DFT results

According to PBEsol+DMFT, the (0001) surface of Ti6Sn2O (space group P-3m1) (4.7 Å film) has a maximum long-time d-shell magnetic moment in the paramagnetic phase of 0.365 Bohr magnetons, a maximum short-time (τ = 0) d-shell moment of 1.696 Bohr magnetons and a quasiparticle mass renormalisation of 1.365.
According to PBEsol+DMFT, Fe<sub>Ru</sub> in TiVRuSn (space group No. 216) (substituted fraction x = 1/8) has a maximum long-time d-shell magnetic moment in the paramagnetic phase of 2.582 Bohr magnetons and a maximum short-time (τ = 0) d-shell moment of 2.939 Bohr magnetons.
According to PBEsol+DMFT, a (110) slab of Ti<sub>2</sub>MoNi (space group No. 123) (4.4 Å thick film) has a maximum long-time d-shell magnetic moment in the paramagnetic phase of 0.150 Bohr magnetons, a maximum short-time (τ = 0) d-shell moment of 1.787 Bohr magnetons and a quasiparticle mass renormalisation of 1.204.
At the PBEsol+DMFT level, Rh<sub>2</sub>P<sub>2</sub>SeS (space group No. 4) shows a maximum long-time d-shell magnetic moment in the paramagnetic phase of 0.042 Bohr magnetons and a maximum short-time (τ = 0) d-shell moment of 1.177 Bohr magnetons.
According to PBEsol+DMFT, P substituting for As in Sr2Mn3As2O2 (space group C2/m) (1 in 8) has a maximum long-time d-shell magnetic moment in the paramagnetic phase of 4.625 Bohr magnetons and a maximum short-time (τ = 0) d-shell moment of 4.663 Bohr magnetons.
According to PBEsol+DMFT, Mo<sub>2</sub>STe<sub>3</sub> (space group No. 25) has a maximum long-time d-shell magnetic moment in the paramagnetic phase of 0.050 Bohr magnetons and a maximum short-time (τ = 0) d-shell moment of 1.772 Bohr magnetons.
At the PBEsol+DMFT level, ScZrRh<sub>2</sub> (space group No. 225) shows a maximum long-time d-shell magnetic moment in the paramagnetic phase of 0.069 Bohr magnetons, a maximum short-time (τ = 0) d-shell moment of 1.208 Bohr magnetons and a quasiparticle mass renormalisation of 1.069.
According to PBEsol+DMFT, the (110) surface of FeCo3Ga2 (space group P4/mmm) (4.0 Å film) has a maximum long-time d-shell magnetic moment in the paramagnetic phase of 2.472 Bohr magnetons and a maximum short-time (τ = 0) d-shell moment of 2.717 Bohr magnetons.
According to PBEsol+DMFT, CrRuFeGe (space group R3m) has a maximum long-time d-shell magnetic moment in the paramagnetic phase of 2.294 Bohr magnetons and a maximum short-time (τ = 0) d-shell moment of 2.790 Bohr magnetons.
At the PBEsol+DMFT level, a neutral Se vacancy in Cr5Te6Se2 (space group C2/m) (26-atom cell) shows a maximum long-time d-shell magnetic moment in the paramagnetic phase of 3.727 Bohr magnetons and a maximum short-time (τ = 0) d-shell moment of 3.894 Bohr magnetons.
At the PBEsol+DMFT level, a (110) film of MoMnAs (thickness ≈ 8 Å, indices referred to the ordered cell, Fe substituted for the outermost Mn) shows a maximum long-time d-shell magnetic moment in the paramagnetic phase of 0.169 Bohr magnetons, a maximum short-time (τ = 0) d-shell moment of 1.866 Bohr magnetons and a quasiparticle mass renormalisation of 1.219.
According to PBEsol+DMFT, Si<sub>Mn</sub> in CuAu-I-type PtMn (substituted fraction x = 1/16) (remark: not the ground state) has a maximum long-time d-shell magnetic moment in the paramagnetic phase of 3.914 Bohr magnetons and a maximum short-time (τ = 0) d-shell moment of 4.019 Bohr magnetons.